Computed values

[DFT-PBE] Ag, (0001)-oriented film, around 7 angstroms thick, outermost silver swapped out for copper (remark: doubtful): electronic density of states near the Fermi level (within about 0.2 eV) = 0.342 states/eV per atom
[DFT-PBEsol] Ba3ZrTi2O9 (Cmm2), neutral O monovacancy (VO) (next to 1 Ti), 30-atom simulation cell: largest host-atom relaxation distance = 0.303 Å
[DFT-r2SCAN] Sc4Y3N7 (C2/m): unit-cell parameter a = 10.97 Å, b-axis lattice constant = 3.316 Å, c-axis lattice parameter = 9.922 Å, conventional unit-cell parameter β = 95.44 degrees
[DFT-PBEsol] Mg6ZnO7 (C2/m), neutral Mg monovacancy (VMg) (site 3 of 3), 42-atom simulation cell: average outward displacement of the defect's nearest neighbors = 0.141 Å, largest host-atom relaxation distance = 0.188 Å